Simulation summary

With r2SCAN+rVV10, we obtain for Ca-Ti co-doped wurtzite Al0.67Sc0.33N with 4.17% Ca and 4.17% Ti on the cation sites (fully relaxed Al28Sc16Ti2Ca2N48 supercell, one special quasi-random structure) an effective coordination number of Al of 4.0, a mean bond length of Al of 1.911 Å, an effective coordination number of Sc of 4.0, a mean bond length of Sc of 2.078 Å, an effective coordination number of Ti of 3.9 and a mean bond length of Ti of 1.939 Å.